Calculated properties

With HSE06 (relaxed in HSE06), we obtain for one added water molecule (whole or as two hydroxyls) in amorphous In-Zn oxide (In:Zn = 1:2) (remark: a learned potential made the glass; not checked against measurements, and a related check on crystals missed) a standard deviation over sites beside voids of the energy as two hydroxyls less that as the whole molecule of 0.41 eV.
Calculations on one added water molecule (whole or as two hydroxyls) in amorphous In-Ga-Zn oxide (In:Ga:Zn = 4:2:3) with HSE06 (relaxed in HSE06) (remark: a learned potential made the glass; not checked against measurements, and a related check on crystals missed) yield a standard deviation over sites beside voids of the energy as two hydroxyls less that as the whole molecule of 0.28 eV.
Calculations on an H2O impurity (one molecule, intact or as two OH) in amorphous 10:1:1 In-Ga-Zn oxide with HSE06 (remark: a learned potential made the glass; not checked against measurements, and a related check on crystals missed) yield a standard deviation over sites beside voids of the energy as two hydroxyls less that as the whole molecule of 0.37 eV.
Calculations on one added water molecule (whole or as two hydroxyls) in amorphous In-Zn oxide (In:Zn = 1:1) with HSE06 (relaxed in HSE06) (remark: a learned potential made the glass; not checked against measurements, and a related check on crystals missed) yield a standard deviation over sites beside voids of the energy as two hydroxyls less that as the whole molecule of 0.44 eV.
Calculations on absorbed moisture (a single H2O, molecular or as two -OH groups) in InGaZnO4 quenched to the amorphous state at 270 K/ps with HSE06 (relaxed in HSE06) (remark: a learned potential made the glass; not checked against measurements, and a related check on crystals missed) yield a standard deviation over sites beside voids of the energy as two hydroxyls less that as the whole molecule of 0.41 eV.
With HSE06 (relaxed in HSE06), we obtain for an H2O impurity (one molecule, intact or as two OH) in amorphous 3:1:1 In-Ga-Zn oxide (remark: a learned potential made the glass; not checked against measurements, and a related check on crystals missed) a standard deviation over sites beside voids of the energy as two hydroxyls less that as the whole molecule of 0.30 eV.